## isolated slab with 6 metal-atom layers built from bulk P42/nmc HfO2 in the (101) orientation, indices referred to a 3.6 × 3.6 × 5.2 Å cell, clean surfaces, 2 Dy substituting for Hf and 1 O vacancy per 45 Å² surface cell, dopants in the top cation layer
r2SCAN on r2SCAN+rVV10 geometries results
remark: the same calculation in r2SCAN+rVV10 missed its lab check; the doped film is only metastable; the doped film is only metastable with the dopants in the middle
segregation energy from the film's middle (negative if favorable): -0.649 eV per Dy